[r²SCAN] Sc₄MnGa₃ (space group R3̄m): formation enthalpy = -0.5 eV per atom
[r2SCAN+rVV10] C₁₈H₁₅FO (space group Pc): formation enthalpy = -0.1 eV per atom